Simulation summary

We ran DFT-LDA on WSnTe4 (No. 187) and found that its formation energy is 0.0 eV atom⁻¹.